DFT results

We ran r2SCAN ΔSCF on a Zn atom (neighbours O at 2.08, 2.13, 2.15 and 2.15 Å; H at 1.58 Å; nearest metal Zn at 2.73 Å; 1.58 Å from the defect) at an O vacancy holding one H (charge -1; as H on metal; the missing O was bonded to 1 In and 3 Zn; nearest metals In at 1.4 Å, Zn at 2.2 Å, Zn at 2.4 Å, Zn at 3.0 Å and In at 3.2 Å) in InGaZnO₄ with an amorphous structure (remark: not checked against measurements; a learned potential made the glass; metals trap two of the electrons, and in HSE06 such forms are almost never as stable as charge +1; includes a lasting rearrangement of the glass; without the cell's charged background, about 0.2 eV higher per unit of positive charge) and found that its EB(Zn 2p) − ⟨EB(Zn 2p, defect-free film)⟩ is 0.14 eV.